P4/nmm ZrS(001) on P-4m2 AlGaAs2(001) [zincblende (100)] / r2SCAN+rVV10 (remark: this method failed a lab check: work of separation) / work of separation: 0.49 J/m^2